At the r2SCAN-D4/SMD//B3LYP-D4 with no outer waters level, the aqueous conversion of [Ni(C6H5O2)(H2O)4]⁺ (octahedral, triplet, ligand bound by 1 phenolic O and 1 phenolic OH, protonated at coordinated phenolic O) to [Ni(C6H5O2)(H2O)5]⁺ (octahedral, triplet, ligand bound by 1 phenolic O, protonated at phenolic O) (balanced by liquid water; ligand, in any protonation state: catecholate) (remark: not checked against measurements) shows a change in standard Gibbs free energy at 25 °C of 11.3 kJ/mol.

According to ωB97M-V/SMD//B3LYP-D4 with no outer waters, the aqueous conversion of [In(CH2N5)(CH3N5)(OH)(H2O)3]⁺ (octahedral, singlet, ligand bound by 2 ring N, protonated at ring N) to [In(CH3N5)2(OH)2(H2O)]⁺ (trigonal bipyramidal, singlet, ligand bound by 2 ring N, protonated at ring N ×2) (balanced by liquid water; ligand, in any protonation state: 5-aminotetrazolate) (remark: not checked against measurements) has a change in standard Gibbs free energy at 25 °C of 12.1 kJ/mol.

According to PBE0-D3(BJ)/SMD//B3LYP-D4 with no outer waters, the aqueous conversion of [Mg(HPO4)(H2O)5] (octahedral, singlet, ligand bound by 1 phosphoryl O, protonated at phosphoryl O) to [Mg(HPO4)(H2O)4] (trigonal bipyramidal, singlet, ligand bound by 1 phosphoryl O, protonated at phosphoryl O) (balanced by liquid water; ligand, in any protonation state: phosphate) (remark: not checked against measurements) has a change in standard Gibbs free energy at 25 °C of 14.9 kJ/mol.

According to LC-ωPBE-D3(BJ)/SMD//B3LYP-D4 with no outer waters, the aqueous conversion of [Ta(C2H3O2)(OH)5]⁻ (octahedral, singlet, ligand bound by 1 carboxyl O) to [Ta(C2H3O2)(OH)5]⁻ (pentagonal bipyramidal, singlet, ligand bound by 2 carboxyl O) (ligand, in any protonation state: acetate) (remark: not checked against measurements) has a change in standard Gibbs free energy at 25 °C of 7.5 kJ/mol.

According to PBE0-D3(BJ)/SMD//B3LYP-D4 with no outer waters, the aqueous conversion of [MoO2Cl(OH)(H2O)2] (distorted octahedral, singlet) to [MoO2Cl(OH)] (tetrahedral, singlet) (balanced by liquid water) (remark: not checked against measurements) has a change in standard Gibbs free energy at 25 °C of -3.1 kJ/mol.

According to PBE0-D3(BJ)/SMD//B3LYP-D4 with no outer waters, the aqueous conversion of [Zn(CH4N2S)(H2O)5]²⁺ (octahedral, singlet, ligand bound by 1 S) to [Zn(CH4N2S)(H2O)4]²⁺ (trigonal bipyramidal, singlet, ligand bound by 1 S) (balanced by liquid water; ligand, in any protonation state: thiourea) (remark: not checked against measurements) has a change in standard Gibbs free energy at 25 °C of -1.7 kJ/mol.

According to LC-ωPBE-D3(BJ)/SMD//B3LYP-D4 with no outer waters, the aqueous conversion of [PbF2(H2O)] (distorted trigonal pyramidal, singlet) to [PbF2(H2O)2] (seesaw, singlet) (balanced by liquid water) (remark: not checked against measurements) has a change in standard Gibbs free energy at 25 °C of 11.2 kJ/mol.

According to LC-ωPBE-D3(BJ)/SMD//B3LYP-D4 with no outer waters, the aqueous conversion of [Cd(C2H2N3)(H2O)5]⁺ (octahedral, singlet, ligand bound by 1 ring N) to [Cd(C2H2N3)(H2O)4]⁺ (trigonal bipyramidal, singlet, ligand bound by 1 ring N) (balanced by liquid water; ligand, in any protonation state: 1,2,4-triazole) (remark: not checked against measurements) has a change in standard Gibbs free energy at 25 °C of -1.7 kJ/mol.

According to r2SCAN-D4/SMD//B3LYP-D4 with no outer waters, the aqueous conversion of [Al(C2H7O7P2)(H2O)4]²⁺ (octahedral, singlet, ligand bound by 2 phosphoryl O, protonated at alcohol O and phosphoryl O ×3) to [Al(C2H7O7P2)(H2O)5]²⁺ (octahedral, singlet, ligand bound by 1 phosphoryl O, protonated at alcohol O and phosphoryl O ×3) (balanced by liquid water; ligand, in any protonation state: 1-hydroxyethane-1,1-diphosphonate) (remark: not checked against measurements) has a change in standard Gibbs free energy at 25 °C of -5.9 kJ/mol.

At the ωB97M-V/SMD//B3LYP-D4 with no outer waters level, the aqueous conversion of [Cu(C2H2N3)(H2O)] (linear, singlet, ligand bound by 1 ring N) to [Cu(C2H3N3)(OH)] (linear, singlet, ligand bound by 1 ring N, protonated at ring N) (balanced by liquid water; ligand, in any protonation state: 1,2,3-triazole) (remark: not checked against measurements) shows a change in standard Gibbs free energy at 25 °C of 9.0 kJ/mol.

At the ωB97M-V/SMD//B3LYP-D4 with 12 explicit outer waters and a learned potential's vibrations level, the aqueous conversion of [Ni(OH)4(H2O)]²⁻ (square pyramidal, triplet) to [Ni(OH)4]²⁻ (tetrahedral, triplet) (mass-balanced with liquid-phase water) (remark: not checked against measurements; unsure by about 10 kJ/mol) shows a change in standard Gibbs free energy at 25 °C of 19.0 kJ/mol.

According to PBE0-D3(BJ)/SMD//B3LYP-D4 with no outer waters, the aqueous conversion of [TaF(OH)4(H2O)] (octahedral, singlet) to [TaF(OH)4] (trigonal bipyramidal, singlet) (balanced by liquid water) (remark: not checked against measurements) has a change in standard Gibbs free energy at 25 °C of 11.2 kJ/mol.

At the r2SCAN-D4/SMD//B3LYP-D4 with no outer waters level, the aqueous conversion of [NbO(HPO4)(OH)2(H2O)]⁻ (distorted octahedral, singlet, ligand bound by 2 phosphoryl O, protonated at phosphoryl O) to [NbO(H2PO4)(OH)3(H2O)]⁻ (octahedral, singlet, ligand bound by 1 phosphoryl O, protonated at phosphoryl O ×2) (balanced by liquid water; ligand, in any protonation state: phosphate) (remark: not checked against measurements) shows a change in standard Gibbs free energy at 25 °C of 16.6 kJ/mol.

According to PBE0-D3(BJ)/SMD//B3LYP-D4 with no outer waters, the aqueous conversion of [TiOCl2(H2O)3] (distorted octahedral, singlet) to [TiCl2(OH)2(H2O)2] (octahedral, singlet) (mass-balanced with liquid-phase water) (remark: not checked against measurements; a structure keeps a stray imaginary mode) has a change in standard Gibbs free energy at 25 °C of -6.7 kJ/mol.

At the r2SCAN-D4/SMD//B3LYP-D4 with no outer waters level, the aqueous conversion of [BiF(H2O)7]²⁺ (dodecahedral, singlet) to [BiF(H2O)6]²⁺ (pentagonal bipyramidal, singlet) (mass-balanced with liquid-phase water) (remark: not checked against measurements) shows a change in standard Gibbs free energy at 25 °C of 10.3 kJ/mol.

According to ωB97M-V/SMD//B3LYP-D4 with 12 explicit outer waters and a learned potential's vibrations, the aqueous conversion of [As(C3H2O4)(OH)4]⁻ (trigonal bipyramidal, singlet, ligand bound by 1 carboxyl O) to [As(C3H3O4)(OH)5]⁻ (octahedral, singlet, ligand bound by 1 carboxyl O, protonated at carboxyl O) (balanced by liquid water; ligand, in any protonation state: malonate) (remark: not checked against measurements; unsure by about 10 kJ/mol) has a change in standard Gibbs free energy at 25 °C of 19.0 kJ/mol.

At the ωB97M-V/SMD//B3LYP-D4 with 12 explicit outer waters and a learned potential's vibrations level, the aqueous conversion of [CoF3(H2O)3] (octahedral, singlet) to [CoF3(H2O)3] (octahedral, quintet) (remark: not checked against measurements; unsure by about 10 kJ/mol) shows a change in standard Gibbs free energy at 25 °C of 10.0 kJ/mol.

At the ωB97M-V/SMD//B3LYP-D4 with no outer waters level, the aqueous conversion of [MoCl(OH)3(H2O)2] (distorted octahedral, triplet) to [MoOCl(OH)(H2O)3] (octahedral, singlet) (mass-balanced with liquid-phase water) (remark: not checked against measurements) shows a change in standard Gibbs free energy at 25 °C of 17.9 kJ/mol.

According to LC-ωPBE-D3(BJ)/SMD//B3LYP-D4 with no outer waters, the aqueous conversion of [Sn(C2H4O7P2)(H2O)2]²⁻ (distorted seesaw, singlet, ligand bound by 2 phosphoryl O, protonated at alcohol O) to [Sn(C2H4O7P2)]²⁻ (trigonal pyramidal, singlet, ligand bound by 1 alcohol O and 2 phosphoryl O, protonated at phosphoryl O) (balanced by liquid water; ligand, in any protonation state: 1-hydroxyethane-1,1-diphosphonate) (remark: not checked against measurements) has a change in standard Gibbs free energy at 25 °C of -20.3 kJ/mol.

At the PBE0-D3(BJ)/SMD//B3LYP-D4 with no outer waters level, the aqueous conversion of [HfF(OH)4(H2O)]⁻ (octahedral, singlet) to [HfF(OH)4(H2O)2]⁻ (pentagonal bipyramidal, singlet) (mass-balanced with liquid-phase water) (remark: not checked against measurements) shows a change in standard Gibbs free energy at 25 °C of 38.1 kJ/mol.

At the ωB97M-V/SMD//B3LYP-D4 with 12 explicit outer waters and a learned potential's vibrations level, the aqueous conversion of [LaF4(OH)(H2O)]²⁻ (octahedral, singlet) to [LaF4(OH)(H2O)2]²⁻ (capped trigonal prismatic, singlet) (mass-balanced with liquid-phase water) (remark: not checked against measurements; unsure by about 10 kJ/mol) shows a change in standard Gibbs free energy at 25 °C of 19.0 kJ/mol.

According to r2SCAN-D4/SMD//B3LYP-D4 with no outer waters, the aqueous conversion of [In(HP2O7)(OH)(H2O)3]⁻ (octahedral, singlet, ligand bound by 2 phosphoryl O, protonated at phosphoryl O) to [In(HP2O7)(OH)(H2O)2]⁻ (trigonal bipyramidal, singlet, ligand bound by 2 phosphoryl O, protonated at phosphoryl O) (balanced by liquid water; ligand, in any protonation state: pyrophosphate) (remark: not checked against measurements) has a change in standard Gibbs free energy at 25 °C of 20.7 kJ/mol.

At the LC-ωPBE-D3(BJ)/SMD//B3LYP-D4 with no outer waters level, the aqueous conversion of [Ce(C3H3O4)(OH)(H2O)6]²⁺ (square antiprismatic, singlet, ligand bound by 1 carboxyl O, protonated at carboxyl O) to [Ce(C3H3O4)(OH)(H2O)6]²⁺ (tricapped trigonal prismatic, singlet, ligand bound by 2 carboxyl O, protonated at carboxyl O) (ligand, in any protonation state: malonate) (remark: not checked against measurements) shows a change in standard Gibbs free energy at 25 °C of 6.4 kJ/mol.

According to PBE0-D3(BJ)/SMD//B3LYP-D4 with no outer waters, the aqueous conversion of C6H7O7⁻ (singlet, protonated at alcohol O and carboxyl O ×2) to C6H7O7⁻ (singlet, closed by a hydrogen bond from an acidic OH to another of its oxygens, protonated at alcohol O and carboxyl O ×2) (ligand, in any protonation state: citrate) (remark: not checked against measurements) has a change in standard Gibbs free energy at 25 °C of -27.2 kJ/mol.